CH3OH(ads) → CH3O(ads) + H(ads) on Ru(0001) at a C2H5 precoverage of 5.9 nm⁻², surface cell area 1.02 nm² | harmonic transition-state theory on r²SCAN+rVV10//rev-vdW-DF2 (remark: the same calculation in rev-vdW-DF2 missed its lab check on clean surfaces' barriers) | base-10 logarithm of the forward reaction rate constant in s⁻¹ at 200 °C 4.5 | base-10 logarithm of the forward reaction rate constant in s⁻¹ at 300 °C 5.7 | base-10 logarithm of the forward reaction rate constant in s⁻¹ at 400 °C 6.6 | log10 of the backward rate constant in site⁻¹ s⁻¹ at 300 °C and unit coverages 3.2 | decadic logarithm of the reactive sticking coefficient at 300 °C in the absence of blocking by the layer -6.5
CHC(O)CCHCO(a) → CHC(O)CCHC(a) + O(a) on the Ir(100) facet | harmonic transition-state theory on RPBE//rev-vdW-DF2 | base-10 logarithm of the forward reaction rate constant in s⁻¹ at 200 °C -1.4 | base-10 logarithm of the forward reaction rate constant in s⁻¹ at 300 °C 0.9 | base-10 logarithm of the forward reaction rate constant in s⁻¹ at 400 °C 2.6 | log10 of the backward rate constant in site⁻¹ s⁻¹ at 300 °C and unit coverages 3.6
surface reaction CH3OH_ads → CH2OH_ads + H_ads on Mo(321) with 6.3 × 10¹⁴ cm⁻² of preadsorbed Br, surface cell area 1.11 nm² | harmonic transition-state theory on rev-vdW-DF2 (remark: this method missed its lab check on clean surfaces' barriers; the layer rearranges into a higher form than its reference, and a lower one may exist) | base-10 logarithm of the forward reaction rate constant in s⁻¹ at 200 °C 2.9 | base-10 logarithm of the forward reaction rate constant in s⁻¹ at 300 °C 4.7 | base-10 logarithm of the forward reaction rate constant in s⁻¹ at 400 °C 5.9 | log10 of the backward rate constant in site⁻¹ s⁻¹ at 300 °C and unit coverages 5.1
the reaction AlH(CH3)2* → AlH(CH3)* + CH3* on Al-terminated RuAl(100) precovered with 11.2 CO per nm², 1.07 nm² cell | harmonic transition-state theory on RPBE//rev-vdW-DF2 (remark: an adsorbed state may be short-lived; the layer rearranges into a higher form than its reference, and a lower one may exist; the barrier may be too low, as DFT didn't follow the whole path; the reactant is unbound in this method, so this means little) | base-10 logarithm of the forward reaction rate constant in s⁻¹ at 200 °C -23.5 | base-10 logarithm of the forward reaction rate constant in s⁻¹ at 300 °C -17.5 | base-10 logarithm of the forward reaction rate constant in s⁻¹ at 400 °C -13.3
reaction Rh(CH2CHCHCH2)(Cp)* → Rh(CH2CHCHCH)(Cp)* + H* on Rh(111) precovered with 1.9 (Cp) per nm², surface cell area 1.57 nm² | harmonic transition-state theory on optB88-vdW//rev-vdW-DF2 (remark: the same calculation in rev-vdW-DF2 missed its lab check on clean surfaces' barriers; an adsorbate's ring lies on the surface, and has nearly left its metal; an adsorbed state may be short-lived; may be too fast, as any rise to the separated fragments isn't counted) | base-10 logarithm of the forward reaction rate constant in s⁻¹ at 200 °C 6.4 | base-10 logarithm of the forward reaction rate constant in s⁻¹ at 300 °C 7.6 | base-10 logarithm of the forward reaction rate constant in s⁻¹ at 400 °C 8.4
the reaction AlH(CH3)2* → AlH(CH3)* + CH3* on Al/Cu-terminated η2-CuAl(001) (axes b < c < a) | harmonic transition-state theory on r²SCAN+rVV10//rev-vdW-DF2 (remark: the same calculation in rev-vdW-DF2 missed its lab check on barriers; no saddle was found on the path) | base-10 logarithm of the forward reaction rate constant in s⁻¹ at 200 °C 10.7 | base-10 logarithm of the forward reaction rate constant in s⁻¹ at 300 °C 11.4 | base-10 logarithm of the forward reaction rate constant in s⁻¹ at 400 °C 11.9 | log10 of the backward rate constant in site⁻¹ s⁻¹ at 300 °C and unit coverages 9.6 | log10 of the reactive uptake coefficient per gas-surface collision at T = 300 °C 0.0
surface step Mo(C6H6)2* → Mo(C6H6)* + C6H6* on Si-terminated tetragonal MoSi2(112) with a preadsorbed Cl coverage of 6.1 nm⁻², surface cell area 1.65 nm² | harmonic transition-state theory on rev-vdW-DF2 (remark: this method missed its lab check on clean surfaces' barriers; the surface itself rearranges; includes a transfer of charge that depends on the cell, and is probably overstated; the barrier may be too high, as the path starts above the reactants' lowest state; the layer rearranges into a higher form than its reference, and a lower one may exist; the search may have missed a lower arrangement of the layer; may include a further rebuilding of the surface; only an estimate, as no saddle converged; may be too fast, as any rise to the separated fragments isn't counted) | base-10 logarithm of the forward reaction rate constant in s⁻¹ at 200 °C -14.9 | base-10 logarithm of the forward reaction rate constant in s⁻¹ at 300 °C -10.1 | base-10 logarithm of the forward reaction rate constant in s⁻¹ at 400 °C -6.8